Computed values

* 3C-GaP, Ga-site La (LaGa): r2SCAN (remark: this charge state isn't settled) nearest-neighbour La–P distance, charge state +2 2.74 Å, off-center distance of the La dopant, charge state +2 1.05 Å, nearest-neighbour La–P distance, charge state +1 2.70 Å, off-center distance of the La dopant, charge state +1 0.85 Å, nearest-neighbour La–P distance, charge state 0 2.66 Å, off-center distance of the La dopant, charge state 0 0.96 Å